Simulation summary

Q: What does r²SCAN give for an O atom (bonded to 1 In, 2 Ga and 1 Zn; to 1 In and 2 Ga without the defect; 3.48 Å from the defect) at an O vacancy holding two H (charge +2; as one H on metal and a hydroxyl; the missing O was bonded to 1 In and 2 Ga; nearest metals Ga at 1.9 Å, Ga at 2.1 Å, In at 2.3 Å, Zn at 2.9 Å and Zn at 3.1 Å) in non-crystalline InGaZnO₄ (remark: not checked against measurements; a learned potential made the glass; includes a lasting rearrangement of the glass; without the cell's charged background, about 0.2 eV higher per unit of positive charge; with the core hole its sign may differ)?
A: The initial-state O 1s binding energy relative to the average for oxygen in the defect-free film is 0.12 eV and the initial-state contribution to the O 1s binding energy shift, referenced to the same atom with no defect present is -0.42 eV.

Task: estimate the r²SCAN result for an O atom (bonded to 2 In and 2 Zn; 3.82 Å from the defect) at interstitial H (charge +1; as a hydroxyl; nearest metals Zn at 2.3 Å, Zn at 2.4 Å, In at 2.6 Å, In at 2.6 Å and In at 2.8 Å) in amorphous In-Ga-Zn oxide (In:Ga:Zn = 3:1:2) (remark: not checked against measurements; a learned potential made the glass; without the cell's charged background, about 0.2 eV higher per unit of positive charge; with the core hole its sign may differ).
Answer: initial-state O 1s binding energy relative to the average for oxygen in the defect-free film 0.60 eV and initial-state contribution to the O 1s binding energy shift, referenced to the same atom with no defect present -0.01 eV